| Formula | System | Functional | Remark | Ionisation energy [eV] |
|---|---|---|---|---|
| In$_2$PBr | 2D form, +1.2% biaxial strain in its plane | DFT-PBEsol | doubtful: the k-points may have missed a band edge, or a crossing of bands | 5.60 |
| ZrSnS4 | sheet | DFT-PBE | - | 6.60 |
| MoTe$_2$ (molybdenum(IV) telluride) | 2D form | PW91 | - | 4.91 |
| PtHfSSe$_3$ | 2D form | DFT-PBEsol | doubtful | 5.42 |
| BiAsSe$_2$Te | 2D form | DFT-PBE | doubtful | 5.61 |
| ordered W$_{0.5}$Mo$_{0.5}$Te$_2$ | 2D form | revTPSS | - | 4.85 |
| ordered GaTe$_{0.5}$Se$_{0.5}$ | 2D form, +2% biaxial strain in its plane | DFT-HSE06 | doubtful | 6.16 |
| GaSe (gallium monoselenide) | 2D form | DFT-r2SCAN | - | 6.04 |
| InF (indium(I) fluoride) | 2D form | HSE06@PBE | - | 5.27 |
| WS2 | sheet | DFT-PBE | - | 5.69 |
| BiSb5Se9 | sheet, +2.4% uniaxial strain in its plane, at right angles to a shortest lattice vector, other dimensions held | LAK | - | 5.57 |
| ordered InTa$_{0.5}$Nb$_{0.5}$P$_2$I$_2$ | 2D form | DFT-r2SCAN | doubtful | 5.74 |
| Ta$_2$BiYO$_4$S$_4$ | 2D form | DFT-PBEsol | doubtful | 4.99 |
| ZrSnS2Se2 | sheet, +3% biaxial strain in its plane | RPBE | - | 5.94 |
| GeSb2Te4 | sheet | DFT-PBE | doubtful | 4.97 |
| ordered W$_{0.5}$Mo$_{0.5}$Se$_2$ | 2D form, on the lattice of WMoS4 | DFT-PBE | - | 5.05 |
| Mo2SSe3 | sheet, -0.8% biaxial strain in its plane | optB86b-vdW | doubtful | 5.79 |
| ScGe$_2$SbS$_5$ | 2D form, +2% uniaxial strain along a shortest lattice vector, other dimensions held | DFT-PBE | doubtful | 6.46 |
| ScAsSe$_2$Te | 2D form | DFT-PBEsol | doubtful | 6.26 |
| BP (boron monophosphide) | 2D form | DFT-r2SCAN | - | 5.25 |
| BiSbTe$_3$ | 2D form | WC | - | 5.17 |
| In3TeSeS | 2D form | rSCAN | - | 6.09 |
| CrSBr | sheet, +2.4% uniaxial strain in its plane, at right angles to a shortest lattice vector, other dimensions held | MS2 | - | 6.60 |
| InS (indium(II) sulfide) | 2D form | PBE+SOC | - | 6.25 |
| Sb2SSeTe | 2D form | r2SCAN+D3(BJ) | doubtful | 5.07 |
| CuF$_2$ (copper difluoride) | 2D form | HSEsol | - | 9.95 |
| WTe$_2$ (tungsten(IV) telluride) | 2D form | revPBE | - | 4.60 |
| MnCu$_2$Br$_6$ | 2D form, on the lattice of Cu2ReBr6 | DFT-PBE | - | 6.06 |
| GeS | sheet, +1% biaxial strain in its plane | MS2 | - | 5.36 |
| PtS$_2$ (platinum disulphide) | 2D form | DFT-HSE06 | - | 7.06 |
| ordered Zr$_{0.5}$Ti$_{0.5}$SnS$_4$ | 2D form, +3% biaxial strain in its plane | DFT-PBE | - | 6.68 |
| PbI$_2$ (plumbous iodide) | 2D form | DFT (LDA) | - | 6.38 |